HfTeSe [P6<sub>3</sub>mc] by r2SCAN+rVV10 → crystal density 7.46 g/cc, energy relative to the most stable decomposition products 16 meV per atom, cohesive energy per atom 5.21 eV/atom
BaNi<sub>3</sub>P<sub>7</sub> [Imm2] by r2SCAN meta-GGA → heat of formation -0.3 eV/atom